First-principles data

crystal & symmetry & method & result \\
\hline
NaYO2 & R-3m & DFT-r2SCAN & total magnetic moment per atom 0.00 μB per atom \\
Hg$_3$Mg$_2$Ca$_3$ & P6$_3$/mcm & DFT-r2SCAN & ratio of the second-largest to the largest principal plasma energy 1; integrated solar absorptance A$_{sol}$ of an optically flat surface 31 %; light transmittance τ$_v$ of a layer of thickness 10 nm under daylight illumination 28 %; plasmonic quality factor −ε$_1$/ε$_2$ at 555 nm 0.95; reflectance R at λ = 555 nm 69 %; reflectance difference between polarizations at 555 nm 9 points \\